First-principles data

- wurtzite GaN (P63mc), Cd on Ga's site next to Mg on Ga's site, in its lowest form at each charge: HSE (remark: not checked against measurements) ΔE^f (q = -1, E_F = E_v, hydrostatic, ΔV/V_0 = -1.5%) 222 meV, ΔE^f (q = -1, E_F = E_v, hydrostatic, ΔV/V_0 = +1.5%) -220 meV, change in defect formation energy at -2% biaxial strain in the (001) plane for charge state -1, with the Fermi level at the VBM 490 meV, change in defect formation energy at +2% biaxial strain in the (001) plane for charge state -1, with the Fermi level at the VBM -671 meV, change in defect formation energy at -1% strain under uniaxial stress along [100] for charge state -1, most favorable orientation, Fermi level at the VBM 48 meV, change in defect formation energy at +1% strain under uniaxial stress along [100] for charge state -1, most favorable orientation, Fermi level at the VBM -128 meV
- wurtzite BeO (P63mc, No. 186), pair made of a B atom occupying a Be lattice site and a Li atom occupying a Be lattice site (B_Be–Li_Be), lowest-energy configuration for each charge state: HSE (remark: not checked against measurements) ΔE^f (q = +1, E_F = E_v, hydrostatic, ΔV/V_0 = -1.5%) 60 meV, ΔE^f (q = +1, E_F = E_v, hydrostatic, ΔV/V_0 = +1.5%) -62 meV, change in defect formation energy at -2% biaxial strain in the (001) plane for charge state +1, with the Fermi level at the VBM 127 meV, change in defect formation energy at +2% biaxial strain in the (001) plane for charge state +1, with the Fermi level at the VBM -78 meV, change in defect formation energy at -1% strain under uniaxial stress along [100] for charge state +1, most favorable orientation, Fermi level at the VBM -8 meV, change in defect formation energy at +1% strain under uniaxial stress along [100] for charge state +1, most favorable orientation, Fermi level at the VBM -26 meV
- cubic C (Fd-3m, No. 227), substitutional Pt dopant (Pt_C), lowest-energy configuration for each charge state: HSE ΔE^f (q = -1, E_F = E_v, hydrostatic, ΔV/V_0 = -1.5%) 670 meV, ΔE^f (q = -1, E_F = E_v, hydrostatic, ΔV/V_0 = +1.5%) -652 meV, change in defect formation energy at -2% biaxial strain in the (001) plane, most favorable orientation, charge state -1, Fermi level at the VBM 1435 meV, change in defect formation energy at +2% biaxial strain in the (001) plane, most favorable orientation, charge state -1, Fermi level at the VBM -1776 meV, change in defect formation energy at -1% strain under uniaxial stress along [110] for charge state -1, most favorable orientation, Fermi level at the VBM 332 meV, change in defect formation energy at +1% strain under uniaxial stress along [110] for charge state -1, most favorable orientation, Fermi level at the VBM -445 meV
- wurtzite AlN (P63mc, No. 186), pair made of a Ca atom occupying an Al lattice site and a Ti atom occupying an Al lattice site (Ca_Al–Ti_Al), lowest-energy configuration for each charge state: HSE (remark: not checked against measurements) ΔE^f (q = -1, E_F = E_v, hydrostatic, ΔV/V_0 = -1.5%) 348 meV, ΔE^f (q = -1, E_F = E_v, hydrostatic, ΔV/V_0 = +1.5%) -343 meV, change in defect formation energy at -2% biaxial strain in the (001) plane for charge state -1, with the Fermi level at the VBM 1017 meV, change in defect formation energy at +2% biaxial strain in the (001) plane for charge state -1, with the Fermi level at the VBM -1086 meV, change in defect formation energy at -1% strain under uniaxial stress along [100] for charge state -1, most favorable orientation, Fermi level at the VBM 186 meV, change in defect formation energy at +1% strain under uniaxial stress along [100] for charge state -1, most favorable orientation, Fermi level at the VBM -198 meV
- theta-Al2O3 (C2/m), F on O's site next to Mg on Al's site, in its lowest form at each charge: HSE (remark: not checked against measurements) ΔE^f (q = -2, E_F = E_v, hydrostatic, ΔV/V_0 = -1.5%) 192 meV, ΔE^f (q = -2, E_F = E_v, hydrostatic, ΔV/V_0 = +1.5%) -195 meV, change in defect formation energy at -2% biaxial strain in the (001) plane for charge state -2, with the Fermi level at the VBM 260 meV, ΔE_f (q = -2, E_F = E_VBM) at -1% strain under uniaxial stress along [100] 23 meV, ΔE_f (q = -2, E_F = E_VBM) at +1% strain under uniaxial stress along [100] -22 meV
- 4H-SiC, pair made of an Al atom occupying a Si lattice site and an Al atom occupying a Si lattice site (Al_Si–Al_Si), lowest-energy configuration for each charge state: HSE (remark: the spin is unsure; not checked against measurements) formation energy relative to the unstrained crystal at -1.5% hydrostatic volume strain, defect charge 0 158 meV, formation energy relative to the unstrained crystal at +1.5% hydrostatic volume strain, defect charge 0 -157 meV, change in defect formation energy at -2% biaxial strain in the (001) plane for charge state 0 196 meV, ΔE_form (-1% strain, uniaxial stress ∥ [100], q = 0, most stable orientation) 22 meV, ΔE_form (+1% strain, uniaxial stress ∥ [100], q = 0, most stable orientation) -64 meV
- α-quartz SiO2, pair made of a Zr atom occupying a Si lattice site and interstitial Cu (Zr_Si–Cu_i), lowest-energy configuration for each charge state: HSE (remark: not checked against measurements) ΔE^f (q = +1, E_F = E_v, hydrostatic, ΔV/V_0 = -1.5%) 88 meV, ΔE^f (q = +1, E_F = E_v, hydrostatic, ΔV/V_0 = +1.5%) -78 meV, change in defect formation energy at -2% biaxial strain in the (001) plane for charge state +1, with the Fermi level at the VBM 249 meV, change in defect formation energy at +2% biaxial strain in the (001) plane for charge state +1, with the Fermi level at the VBM -190 meV, change in defect formation energy at -1% strain under uniaxial stress along [100] for charge state +1, most favorable orientation, Fermi level at the VBM -4 meV, change in defect formation energy at +1% strain under uniaxial stress along [100] for charge state +1, most favorable orientation, Fermi level at the VBM -74 meV
- rhombohedral LaAlO3 (R-3c, No. 167), pair made of a Ca atom occupying a La lattice site and a F atom occupying an O lattice site (Ca_La–F_O), lowest-energy configuration for each charge state: HSE (remark: rough, as the host's stress is far from linear; the supercell may bias an open shell's anisotropy; depends on the cell's size; not checked against measurements) ΔE^f (q = +1, E_F = E_v, hydrostatic, ΔV/V_0 = -1.5%) -20 meV, ΔE^f (q = +1, E_F = E_v, hydrostatic, ΔV/V_0 = +1.5%) 12 meV, change in defect formation energy at -1% strain under uniaxial stress along [100] for charge state +1, most favorable orientation, Fermi level at the VBM 29 meV